DFT results

Task: estimate the DFT (r2SCAN) result for interstitial oxygen in amorphous indium gallium oxide (In:Ga = 1:2) (at a site where it rests at charge 0 as a peroxide ion, with O bonded to Ga at 1.82 Å, and O bonded to Ga at 1.81 Å, Ga at 2.22 Å) (remark: a learned potential made the glass; not checked against measurements, and a related check on crystals missed; a single hole may be bound too weakly; one site in one model; includes a lasting rearrangement of the glass; a lower form of another sort isn't counted; the holes would rather be in the valence band).
Answer: charge-state transition level (-/2-) under the CBM 1.79 eV and charge-state transition level (-/2-) referenced to the VBM -0.02 eV

Q: What does r²SCAN ΔSCF on r²SCAN+rVV10 geometries give for a C atom (bonded to 3 H and N; C-N 1.42 Å; one of 2 alike) of intact adsorbed HfCp(NMe2)3 on Ru(0001)-(2×2) with 0.25 ML of O in hcp sites (coverage 0.99 per nm²) (remark: not checked against measurements)?
A: The C 1s core-level shift (CLS) referenced to C with 3 H and one N as bonded neighbors in the free CpHf(NMe2)3 molecule, corrected by adding the work function of the adsorbate-free surface is -0.52 eV, the initial-state part of the C 1s shift (relative to C bonded to 3 H and N in gaseous HfCp(NMe2)3, after adding the adsorbate-free surface's work function) is 1.99 eV and the final-state (screening) part of the C 1s shift (relative to C bonded to 3 H and N in gaseous HfCp(NMe2)3, after adding the adsorbate-free surface's work function) is -2.51 eV.

Q: What does r²SCAN with HSE06 band edges give for Co on Ga's site in zinc-blende GaP in F-43m (with the pure elements as reservoirs) (remark: not checked against measurements)?
A: The defect formation energy E^f for a mid-gap Fermi level is 1.05 eV and the stable charge state q at midgap EF is -1 e.

Task: estimate the PBEsol on r²SCAN+rVV10 geometries result for an Mg_Ga + O_N complex at the (10-10)-plane 180° domain wall in wurtzite GaN (the zigzag inversion boundary IDB*, charge 0, defect at (0.333, 0.667, 0) and (0.333, 0.667, -0.5) of the non-polar parent's cell, one defect per 99 Å² of wall) (remark: not checked against measurements).
Answer: defect-to-DW binding energy (positive means attraction) -0.030 eV and absolute domain-to-domain energy difference of the defect 0.450 eV

Q: What does r²SCAN+rVV10 on rev-vdW-DF2 geometries give for an ordered monolayer of the silanetriol C4H12O3Si (O-H* + R-Si(OH)3 → O-Si(OH)2R* + H2O, R = butyl) on α-quartz SiO2(0001) with 9.7 geminal silanols per nm² (remark: not checked against measurements; the silanes aren't cross-linked; a small difference, which magnifies errors; at one density or more, includes a rearrangement of the surface)?
A: The ΔE per added molecule (3.25 → 4.87 molecules/nm², ΔE < 0 favorable) is -1.0 eV.

Q: What does TASK on r²SCAN geometries give for diamond-structure Ge (Fd-3m) in which N replaces 1.56% of the atoms (N_N = 6.8×10²⁰ cm⁻³) (periodic array of neutral dopants, at the undoped r2SCAN lattice, no spin-orbit coupling, conduction band edge taken at L) (remark: not checked against measurements; the band edge that is followed isn't the host's outermost in this method)?
A: The computed band gap of the pristine host is 0.786 eV.

Task: estimate the r²SCAN+rVV10 result for a surface Mo atom (bonded to 10 Mo, and to Cl of the adsorbate; level with the adsorbate-free surface's top heavy atom; one of 3 alike) beside adsorbed atomic Cl on bare Mo(110) slab (coverage 0.89 per nm²).
Answer: smallest bond length d(Mo–Mo) 2.66 Å, largest bonded Mo–Mo distance 3.15 Å and Mo–Cl bond length to the adsorbate 2.57 Å

Q: What does PBEsol + Boltzmann transport with a constant mean free path give for Nb2C in P-3m1 (r2SCAN structure) (remark: not checked against measurements; the lattice has imaginary phonons at 295 K in one or more functionals)?
A: The three-axis average of the transverse orbital MR at a field-mean free path product of 100 T nm is 3.1 %, the three-axis average of the transverse orbital MR at a field-mean free path product of 1000 T nm is 97 %, the orbital Δρ∥/ρ0 averaged over three axes at Bℓ = 100 T·nm is 1.8 % and the orbital Δρ∥/ρ0 averaged over three axes at Bℓ = 1000 T·nm is 38 %.

Task: estimate the DD-PBE0 result for one N atom replacing one O atom in amorphous In-Ga-Zn oxide (In:Ga:Zn atomic ratio 10:1:1) (at an O site originally bonded to Ga at 1.83 Å, Zn at 1.94 Å, In at 2.13 Å, Fermi level at the conduction band minimum, against ½N2 and ½O2) (remark: a learned potential made the glass; not checked against measurements, and a related check on crystals missed; a single hole may be bound too weakly; one site in one model; may include the glass's own relaxation).
Answer: formation energy at charge 0 4.66 eV

Q: What does ωB97X-D3(BJ) give for gaseous PtO(OH)⁺ (singlet, cation of: hydroxooxoplatinum)?
A: The harmonic normal-mode frequency no. 1 of 6 counted from the lowest is 58 cm^-1, the harmonic normal-mode frequency no. 2 of 6 counted from the lowest is 575 cm^-1, the harmonic normal-mode frequency no. 3 of 6 counted from the lowest is 603 cm^-1, the harmonic normal-mode frequency no. 4 of 6 counted from the lowest is 930 cm^-1, the harmonic normal-mode frequency no. 5 of 6 counted from the lowest is 1138 cm^-1 and the harmonic normal-mode frequency no. 6 of 6 counted from the lowest is 3708 cm^-1.

Q: What does CCSD(T)//ωB97X-D3(BJ) give for the gas-phase ion-pair formation e⁻ + Ru(allyl)I → Ru(allyl)⁺ + I⁻ + e⁻ (remark: not checked against measurements)?
A: The thermodynamic threshold (T = 0 K) is 6.66 eV.

Task: estimate the r²SCAN+rVV10 result for Si:Hf0.5Zr0.5O2 in the non-polar Pbcn phase, 3.12% Si on cation sites (stress-free, one quasi-random Zr16Hf15SiO64 cell).
Answer: effective number of nearest neighbors of O 2.8 and mean O bond length 2.072 Å

Task: estimate the CCSD(T)//ωB97X-D3(BJ) result for the gas-phase ion-pair formation e⁻ + GeCl2(NH3) → GeCl(NH3)⁺ + Cl⁻ + e⁻ (remark: not checked against measurements).
Answer: thermodynamic threshold (T = 0 K) 6.90 eV

Task: estimate the ωB97M(2) with measured sublimation enthalpies and rev-vdW-DF2's formation energy of the solid result for the reaction of gaseous TiBr4 with 6 SiHCl3(g) to give solid TiSi2, 4 SiCl4(g), 4 HBr(g) and 2 HCl(g) (remark: the same calculation in ωB97M-V missed its lab check).
Answer: reaction enthalpy at 298 K 4.11 eV

Q: What does r²SCAN+rVV10 give for the etch step (*Ge)2(*SiCl)SiCl + HCl(g) → (*Ge)(*SiCl)SiCl2 + *GeH (HCl breaking the Si-Ge back bond; Ge in place of two of the site's Si neighbours) on chlorine-passivated Si(100)-2×1 surface with one chlorine atom on each dimer atom (1.18 nm² cell)?
A: The zero-point energy correction to the barrier relative to the adsorbed reactant is -0.05 eV, the zero-point vibrational energy (ZPVE) contribution to the transition state energy relative to isolated reactants is -0.03 eV, the zero-point energy term in the adsorption energy of the pre-reaction complex is 0.02 eV and the ZPE correction to the reaction energy (separated reactants → product) is 0.05 eV.

Q: What does PBEsol ΔSCF on r²SCAN+rVV10 geometries give for an F atom (bonded to 2 Hf of the surface) of the adsorbed product of the step MoF6 → MoF5* + F* on bare, unpassivated (-111) surface of the monoclinic polymorph of HfO2 (coverage 0.76 per nm²) (remark: its lab check passed, but had no case like this; the product may have lower forms)?
A: The BE(F 1s) relative to E_vac of the surface prior to adsorption (single-line experimental calibration) is 690.27 eV.